Computed values

When Pt4Si (P4/nmm) is calculated with r²SCAN, the transport spin polarization (negative if minority spins dominate) is 0.0 %, the ħω_p (minimum over directions) is 4.35 eV, the maximum plasma frequency over all directions is 5.81 eV, the resistivity scaling figure of merit ρ$_0$ × λ is 11.4 10⁻¹⁶ Ω m², the minimum ρλ over the transport axes is 9.7 10⁻¹⁶ Ω m² and the ρλ along the worst axis is 17.7 10⁻¹⁶ Ω m².
We ran r²SCAN on TmPt$_2$Si$_2$ (I4/mmm) and found that its transport spin polarization (negative if minority spins dominate) is 0.0 %, its ħω_p (minimum over directions) is 4.84 eV, its maximum plasma frequency over all directions is 5.90 eV, its resistivity scaling figure of merit ρ$_0$ × λ is 11.1 10⁻¹⁶ Ω m², its minimum ρλ over the transport axes is 9.1 10⁻¹⁶ Ω m² and its ρλ along the worst axis is 12.5 10⁻¹⁶ Ω m².